DFT results

the reaction Al(CH3)2(Cp)* → Al(CH3)2* + (Cp)* on Al/Ni-terminated NiAl(110)
functional: RPBE//rev-vdW-DF2
remark: no saddle was found on the path; the reactant is unbound in this method, so this means little
energy of the proposed path's top above the adsorbed reactant: 0.00 eV

loss of the CH3CH(CH2)CH3 ligand from Al(CH3CH(CH2)CH3)(CH3)* to form Al(CH3)* and CH3CH(CH2)CH3* on the Al-terminated (110) surface of Al3Ta
functional: optB88-vdW//rev-vdW-DF2
remark: the same calculation in rev-vdW-DF2 missed its lab check; no saddle was found on the path; the top lies below the separated reactants or products
energy of the proposed path's top above the adsorbed reactant: 0.08 eV

SiHCl(ads) → SiH(ads) + Cl(ads) on Si-terminated IrSi(011) (axes b < a < c)
functional: r²SCAN+rVV10//rev-vdW-DF2
remark: the same calculation in rev-vdW-DF2 missed its lab check; no saddle, as the path falls straight to the products
energy of the proposed path's top above the adsorbed reactant: 0.26 eV

the reaction Ta(NH)F* → Ta(HF)N* on N-terminated ε-TaN(10-11)
functional: rev-vdW-DF2
remark: this method missed its lab check; no saddle, and the path may rise further; the top lies below the separated reactants or products
energy of the proposed path's top above the adsorbed reactant: 2.68 eV

elementary step *Mo(N(CH3)2)4 → *Mo(N(CH3)2)3 + *N(CH3)2 over the Si-terminated Mo3Si (110) facet
functional: rev-vdW-DF2
remark: this method missed its lab check; an adsorbed state has a lower form, perhaps behind a barrier; no saddle was found on the path
energy of the proposed path's top above the adsorbed reactant: 0.24 eV

surface reaction SiClF2* → SiF2* + Cl* on the Si-terminated MnP-type RhSi(011) surface (axes b < a < c)
functional: RPBE//rev-vdW-DF2
remark: no saddle was found on the path
energy of the proposed path's top above the adsorbed reactant: 0.00 eV

decomposition of surface-bound CH3N(CH3)CH2CH to surface-bound N(CH3)2 and CH2CH on silicon-terminated CoSi2(111)
functional: RPBE//rev-vdW-DF2
remark: no saddle was found on the path
energy of the proposed path's top above the adsorbed reactant: 0.80 eV

dissociation of adsorbed O3 into adsorbed O2 and O on Ni(111)
functional: rev-vdW-DF2
remark: this method missed its lab check; a stray imaginary mode, so a lower structure may lie near; it probably has a faster way to split; no saddle, as the path falls straight to the products
energy of the proposed path's top above the adsorbed reactant: 0.47 eV

splitting of Ir(CH2CHCH2)2* into Ir(CH2CHCH2)* + CH2CHCH2* on the mixed aluminum/iridium-terminated IrAl(110) surface
functional: r²SCAN+rVV10//rev-vdW-DF2
remark: the same calculation in rev-vdW-DF2 missed its lab check; a bond is so stretched that an adsorbate may be little more than its pieces; no saddle, and the path may rise further
energy of the proposed path's top above the adsorbed reactant: 0.47 eV

surface reaction Al(acac)Cl(ads) → AlCl(ads) + acac(ads) on the Al/Rh termination of RhAl(110), acac: acetylacetonate
functional: RPBE//rev-vdW-DF2
remark: no saddle was found on the path; the top lies below the separated reactants or products
energy of the proposed path's top above the adsorbed reactant: 0.53 eV

dissociation of adsorbed AlI2 into adsorbed AlI and I on Mo(321)
functional: r²SCAN+rVV10//rev-vdW-DF2
remark: the same calculation in rev-vdW-DF2 missed its lab check; a bond is so stretched that an adsorbate may be little more than its pieces; no saddle, as the path falls straight to the products; the top lies below the separated reactants or products
energy of the proposed path's top above the adsorbed reactant: -0.01 eV

the reaction Mo(NH3)(CO)2* → Mo(NH3)(CO)* + CO* on Mo/N-terminated β-Mo2N(001)
functional: optB88-vdW//rev-vdW-DF2
remark: the same calculation in rev-vdW-DF2 missed its lab check; the surface itself rearranges; no saddle, as the path falls straight to the products
energy of the proposed path's top above the adsorbed reactant: 0.94 eV

Al(CH3)Cl2* dissociation into AlCl2* and CH3* on W(110)
functional: rev-vdW-DF2
remark: this method missed its lab check; no saddle, as the path falls straight to the products
energy of the proposed path's top above the adsorbed reactant: 0.31 eV
energy of the proposed path's top relative to the gas-phase reactant: -2.08 eV

the reaction Co(CH3C(CH2)CH3)(tmeda)Cl* → Co(tmeda)Cl* + CH3C(CH2)CH3* on Al/Co-terminated CoAl(110), tmeda: tetramethylethylenediamine
functional: r²SCAN+rVV10//rev-vdW-DF2
remark: the same calculation in rev-vdW-DF2 missed its lab check; a bond is so stretched that an adsorbate may be little more than its pieces; the energy of spin polarization is rev-vdW-DF2's; may be too high, as its change with spin is borrowed; the barrier may be far too high, as the path may not begin at the reactant's lowest pose; no saddle, as the path falls straight to the products; the slab's lower magnetic state isn't used; further bonds break past the saddle
energy of the proposed path's top above the adsorbed reactant: 0.34 eV

the reaction Ni(cyclo[CCHCHCHCH])* → Ni* + cyclo[CCHCHCHCH]* on Si-terminated NiSi2(111)
functional: rev-vdW-DF2
remark: this method missed its lab check; no saddle was found on the path
energy of the proposed path's top above the adsorbed reactant: 0.64 eV

dissociation of adsorbed SiH2N(CH3)2 to adsorbed N(CH3)2 and SiH2 on Sc/Si-terminated ScSi(010) (c < a < b setting)
functional: r²SCAN+rVV10//rev-vdW-DF2
remark: the same calculation in rev-vdW-DF2 missed its lab check; the program warned about an electronic state; no saddle, as the path falls straight to the products
energy of the proposed path's top above the adsorbed reactant: 0.24 eV

reaction Cu(CH3N(CH3)CH2C(CH3)O)(dmap)* → Cu(dmap)* + CH3N(CH3)CH2C(CH3)O* on Cu(111), dmap: 1-dimethylamino-2-propoxide
functional: rev-vdW-DF2
remark: this method missed its lab check; no saddle was found on the path
energy of the proposed path's top above the adsorbed reactant: 0.14 eV

rearrangement of Ti(NH)Cl4* into Ti(HCl)NCl3* on the N/Ti termination of TiN(100)
functional: RPBE//rev-vdW-DF2
remark: no saddle was found on the path
energy of the proposed path's top above the adsorbed reactant: 1.33 eV

decomposition of surface-bound Nb(CH3O)4 to surface-bound Nb(CH3O)3 and CH3O on silicon-terminated NbSi2(10-12)
functional: optB88-vdW//rev-vdW-DF2
remark: the same calculation in rev-vdW-DF2 missed its lab check; no saddle was found on the path
energy of the proposed path's top above the adsorbed reactant: 0.02 eV

SiH3N(CH3)2_ads → SiH2N(CH3)2_ads + H_ads on silicon-terminated Mo5Si3(110)
functional: RPBE//rev-vdW-DF2
remark: no saddle was found on the path
energy of the proposed path's top above the adsorbed reactant: 0.00 eV
energy of the proposed path's top relative to the gas-phase reactant: -0.54 eV

H-elimination step SiHN(C(CH3)(NCH3))(CH3)(ad) → SiN(C(CH3)(NCH3))(CH3)(ad) + H(ad) on Ru(10-11)
functional: rev-vdW-DF2
remark: this method missed its lab check; no saddle, as the path falls straight to the products
energy of the proposed path's top above the adsorbed reactant: 0.39 eV

the reaction Al(CH3CH(CH2)CH3)2(Cp)* → Al(CH3CH(CH2)CH3)2* + (Cp)* on Al-terminated RuAl(100)
functional: RPBE//rev-vdW-DF2
remark: no saddle, and the path may rise further; the reactant is unbound in this method, so this means little
energy of the proposed path's top above the adsorbed reactant: 0.04 eV

MoI4(a) → MoI3(a) + I(a) on the Si-terminated (112) face of the tetragonal polymorph of MoSi2
functional: r²SCAN+rVV10//rev-vdW-DF2
remark: the same calculation in rev-vdW-DF2 missed its lab check; it probably has a faster way to split; no saddle, as the path falls straight to the products; further bonds break past the saddle
energy of the proposed path's top above the adsorbed reactant: 0.17 eV
energy of the proposed path's top relative to the gas-phase reactant: -3.32 eV

Ta(CH3)* → Ta* + CH3* on the Si-terminated (10-12) surface of TaSi2
functional: optB88-vdW//rev-vdW-DF2
remark: the same calculation in rev-vdW-DF2 missed its lab check; an earlier saddle may be higher; no saddle, and the path may rise further; the top lies below the separated reactants or products
energy of the proposed path's top above the adsorbed reactant: 0.41 eV